Computed values

PBE0-D3(BJ)//ωB97X-D3(BJ) predicts that the gas-phase dissociative electron attachment e⁻ + RuMeCl2 → RuMeCl⁻ + Cl (remark: not checked against measurements) has an Eth (thermochemical, 0 K) of 1.74 eV. PBEsol on HSE06 geometries predicts that a V_O-N_O pair in polar orthorhombic HfO2 [No. 29] (charge 0, spin 1/2, on the O site with 3 Hf at a mean 2.10 Å and the O site with 4 Hf at a mean 2.18 Å, about C1 symmetry, nucleus: Hf with 6 O at 2.06 to 2.26 Å and 1 N at 2.14 Å, 6.39 Å from the atom with the most spin) (remark: the electron may be partly the host's own) has a N↑ − N↓ in the atom's Voronoi cell of 0.011 electrons. RPBE on r²SCAN+rVV10 geometries gives single Mo atom on freestanding pristine monolayer 1T-PtS2 (remark: the same calculation in r2SCAN+rVV10 missed its lab check) an E_bind at the most favourable binding site, free-atom reference, positive when bound of 3.89 eV and a ΔETS for atom permeation, referenced to the gas-phase atom of -1.82 eV. r²SCAN on HSE06 geometries predicts that a N_O-Ga_Si pair in alpha-quartz SiO2 [No. 154] (charge -1, spin 1/2, about C1 symmetry, nucleus: N with 1 Si at 1.69 Å and 1 Ga at 1.87 Å, part of the defect and with the most spin) has a quadrupolar coupling constant CQ for nitrogen-14 of 5.61 MHz and a N↑ − N↓ in the atom's Voronoi cell of 0.899 electrons. r2SCAN predicts that an As dangling bond (backed by one Al, one Ga and one In) near the interface of Al2O3 on As-terminated In0.5Ga0.5As(001) (1.1 Å into the In0.5Ga0.5As from interface 1, the upper As-terminated (001) face of In0.5Ga0.5As against Al2O3, total charge 0, reaction: As-H → bare As + H in a nearby bond) (remark: one path at one site in one model; the bonds that change differ from those named; not checked against measurements) has a forward energy barrier of 1.24 eV, a reverse barrier of 0.43 eV and a reaction energy ΔEr (EFS − EIS) of 0.81 eV. r²SCAN-D4//ωB97X-D3(BJ) gives the gas-phase dissociative electron attachment e⁻ + RuEt(CO) → RuEt⁻ + CO (remark: not checked against measurements) an Eth (thermochemical, 0 K) of 1.97 eV. r²SCAN+rVV10 predicts that a surface N atom (bonded to H and Si, and to C of the adsorbate; 0.3 Å below the adsorbate-free surface's top heavy atom) beside reacted RuCpEt(CO)2 (inserted into a surface Si-N bond) on amorphous Si3N4 with 4.3 NH2 and 4.3 NH per nm² (coverage 0.86 per nm²) (remark: one small patch, and a learned potential made the glass; the surface is metastable, as it has a lower form; other products may be lower) has a r(N-H) of 1.01 Å, a r(N-Si) of 1.77 Å and a N–C bond length to the adsorbate of 1.35 Å. scalar-relativistic r²SCAN predicts that an isolated pair of neutral Al and Nb atoms (lowest electronic state found, the interaction energy over the bare nuclei's repulsion) (remark: not checked against measurements) has a φ(r = 0.2 Å) of 0.258, a φ(r = 0.25 Å) of 0.198, a φ(r = 0.3 Å) of 0.155, a φ(r = 0.35 Å) of 0.124, a φ(r = 0.4 Å) of 0.102 and a φ(r = 0.45 Å) of 0.0847. r²SCAN+rVV10 predicts that the clean TiC(100) surface with an adsorbed Mo_4 cluster (lowest total energy among the structures sampled, no cluster-surface reaction) (remark: this method missed its lab check; rests on an intact structure that is metastable against reacting with the surface) has a detachment energy of one atom to an isolated adatom of 2.63 eV. r²SCAN molecular dynamics gives a recoiling Al atom in AlN [P63mc] (wurtzite structure, bonded to 4 N, 192-atom cell at 0 K, kicked along [0.78 0.11 -0.89 -1], 52° from pointing at a bonded neighbour, on a line that passes 1.0 Å from the Al atom 4.2 Å ahead, one trajectory after a recoil of 42.8 eV) a PKA displacement at t = 36.34 fs of 3.70 Å, a PKA displacement at t = 55.46 fs of 3.94 Å, a PKA displacement at t = 81.83 fs of 4.25 Å, a PKA displacement at t = 121.96 fs of 4.55 Å, a PKA displacement at t = 181.99 fs of 4.18 Å and a PKA displacement at t = 270.5 fs of 4.42 Å. RPBE//rev-vdW-DF2 gives the Langmuir–Hinshelwood step Zn(C2H5)* + RuF5* → Zn(C2H5)F* + RuF4* on Ru(0001) (remark: this method puts whole depositions too far uphill) a ΔE_rxn (species adsorbed separately) of -0.04 eV. HSE06 on r²SCAN+rVV10 geometries gives Nb-doped 2H-MoS2 (P63/mmc, 12.5% of Mo sites substituted, 2.3×10²¹ cm⁻³) (bulk layered structure, periodically repeated neutral impurities, r2SCAN+rVV10 lattice of the pure host, spin-orbit coupling not included) (remark: not checked against measurements) a distance of the Fermi level below the top of the valence band when as many holes are added to the undoped host's rigid bands of 0.717 eV and a rigid-band density of states at the Fermi level of the undoped host at the same hole concentration of 9.9e+21 per eV per cm³.